First-principles data

Ge3Sc2Se3Te3 [C2/m]
functional: SevenNet-l3i5 (machine-learned potential)
remark: without LO-TO splitting
highest optical phonon frequency at Γ: 183 cm⁻¹

CaHgCl3 [R3c]
functional: PET-MAD-S 1.6 (machine-learned potential)
remark: without LO-TO splitting
highest optical phonon frequency at Γ: 241 cm⁻¹

trigonal AlYO3 [P3m1], ε_biax = +1% in the (0001) plane
functional: DFT-PBEsol
remark: without LO-TO splitting
highest optical phonon frequency at Γ: 726 cm⁻¹

rhombohedral ordered In0.75Ga0.25H3 [R-3m]
functional: DFT-PBEsol
remark: without LO-TO splitting
highest optical phonon frequency at Γ: 1633 cm⁻¹